Calculated properties

## Y8Ni2Ru (C2/m)
DFT-r2SCAN results
density of states at the Fermi level: 0.93 per eV per atom